First-principles data

AgHF2 [I4/mcm] by HSE06 => calculated band gap 3.5 eV